- B1 HfN(110) surface, slab thickness = 7.9 Å: GGA-PBE density of electronic states g(E) within roughly 0.2 eV on either side of the Fermi level 0.586 states/eV per atom
- CoFe, (110) slab, thickness ~8 Å, Al replacing the outermost Fe atoms: RPBE density of electronic states g(E) within roughly 0.2 eV on either side of the Fermi level 0.580 states/eV per atom, degree of spin polarisation around E_F -8.90 %, maximum local spin moment 2.707 Bohr magnetons